{"compound": "Mn4Pd3Pt intermetallic", "space_group": "P4/mmm", "method": "GGA-PBEsol", "remark": "not the ground state", "net magnetic moment μ [μB per atom]": 2.2}